## methylated amorphous SiO2 (a model of SiOCH), with 2.8 Si-CH3 and 1.4 OH per nm², reaction O-H* + SiMe2(NMe2)2 → O-SiMe2(NMe2)* + HNMe2 (SiMe2(NMe2)2 = bis(dimethylamino)dimethylsilane), 1.45 nm² cell
ωB97M-V//r²SCAN+rVV10 results
remark: r2SCAN+rVV10 missed its lab check on barriers; one patch of a glass that a learned potential made; the slab may have a lower form
ΔE‡ (from the adsorbed state): 0.48 eV
energy of the transition state with respect to the separated reactants: -0.42 eV

## reduced-density amorphous InGaZnO₄ (ρ = 5.53 g cm⁻³), O atom (of a hydroxyl; neighbours Ga at 1.92 Å (which has 5 O), Zn at 2.09 Å (4 O), Zn at 2.13 Å (4 O); H at 0.979 Å; 0.98 Å from the defect) at interstitial H (charge +1; as a hydroxyl; nearest metals Zn at 2.4 Å, Zn at 2.4 Å, Zn at 2.4 Å, Ga at 2.4 Å and In at 2.7 Å)
LAK on r²SCAN geometries results
remark: such values missed their lab check; a learned potential made the glass
¹⁷O quadrupole coupling constant (C_Q): -6.53 MHz
η (EFG): 0.50

## gaseous In(O2CH)3, name: tris(formato)indium
ωB97M-V//ωB97X-D3(BJ) results
remark: not checked against measurements
ionisation energy (vertical): 11.47 eV
adiabatic ionization potential with rearrangement of the cation: 10.30 eV
adiabatic electron affinity (EA_a): 1.26 eV
vertical detachment energy of the anion: 3.40 eV

## 6-layer stack of H-MoTe2 in AbA BcB AbA BcB AbA BcB stacking, stacking listed bottom to top, anions in uppercase
r²SCAN+rVV10 results
remark: not checked against measurements
layer-projected weight of the valence band maximum (VBM) on layer 6 from the bottom: 2 %
conduction band minimum at 0.60 of the way along Γ–K relative to the top vacuum level: -4.021 eV
wavefunction weight on layer 1 from the bottom at the conduction band edge Ec: 6 %
wavefunction weight on layer 2 from the bottom at the conduction band edge Ec: 15 %
wavefunction weight on layer 3 from the bottom at the conduction band edge Ec: 30 %
wavefunction weight on layer 4 from the bottom at the conduction band edge Ec: 24 %

## the 180° domain wall on (100) in polar orthorhombic (Pca21) HfO2, with the tetragonal pattern reversed and the polar layers in register, strained across the polar axis by +1.5% along a and 0% along b
r²SCAN+rVV10 results
remark: not checked against measurements
domain wall energy density: 296.1 mJ/m²
activation energy for concerted one-step motion of the full wall with oxygen crossing the cation plane: 28.3 mJ/m²
field that removes the barrier for the whole wall to move at 0 K (with oxygen crossing the cation plane): 2.6 MV/cm
change in polarisation across the wall, with O crossing the cation plane: 138.3 μC/cm2
domain-wall expansion (wall-normal): -6 pm

## CH₃C(CH₃)NCCHN* → CH₃C(CH₂)NCCHN* + H* on Al/Co-terminated CoAl(110)
rev-vdW-DF2 results
remark: not checked against measurements
surface reaction energy ΔE, each adsorbate in its own cell: -0.21 eV

## silicon-doped ZrO₂ in the polar Pca2_1 phase, Si on 6.25% of cation sites, zero external stress, one Zr₃₀Si₂O₆₄ SQS supercell, one domain, index 1 for the long axis and 3 for the polar axis, pointing along P relative to fluorite
HSE results
remark: not checked against measurements; the polar phase is strongly distorted
piezoelectric stress coefficient e33: -1.73 C m⁻²
piezoelectric stress coefficient e31: -2.32 C m⁻²
piezoelectric stress coefficient e32: -1.71 C m⁻²
piezoelectric stress coefficient e15: -0.44 C m⁻²
piezoelectric stress coefficient e24: 0.59 C m⁻²

## the reaction MoOBr3* → MoOBr2* + Br* on Mo(111)
RPBE//rev-vdW-DF2 results
remark: this method puts whole depositions too far uphill
surface reaction energy ΔE, each adsorbate in its own cell: -1.86 eV

## Ru(C₂H₄)Cl(CO)₃(a) → RuCl(CO)₃(a) + C₂H₄(a) on the ruthenium (0001) surface
optB88-vdW//rev-vdW-DF2 results
remark: this method puts whole depositions too far uphill; a ligand is bound by another atom than usual
surface reaction energy ΔE, each adsorbate in its own cell: -0.40 eV

## gas-phase dissociation Ir(CNMe) → Ir + CNMe, CNMe: methyl isocyanide
PBE0-D3(BJ)//ωB97X-D3(BJ) results
remark: not checked against measurements
bond strength (BDE, 0 K): 2.84 eV

## oxygen vacancy in amorphous Ga–Zn–O (Ga:Zn = 1:1), independent structural model 4 with 162 atoms
HSE06 + transition-state theory with r²SCAN prefactors results
remark: a learned potential made the glass; not checked against measurements; corrected for the glass's own relaxation
trap-limited defect diffusivity at 100 °C as log10(D in cm²/s), EF at the CBM, trapping in charge state 0: -28.8
trap-limited defect diffusivity at 200 °C as log10(D in cm²/s), EF at the CBM, trapping in charge state 0: -22.8
trap-limited defect diffusivity at 300 °C as log10(D in cm²/s), EF at the CBM, trapping in charge state 0: -18.8
trap-limited defect diffusivity at 400 °C as log10(D in cm²/s), EF at the CBM, trapping in charge state 0: -16.1

## gas-phase insertion reaction of SiH₂ with RhCl₃ giving Rh(SiH₂Cl)Cl₂
PBE0-D3(BJ)//ωB97X-D3(BJ) results
remark: the same calculation in ωB97M-V missed its lab check on activation energies; a ground state's spin is unsure
singlet TS enthalpy at 298 K with respect to the isolated reactants (step 2 of 2): -414.6 kJ/mol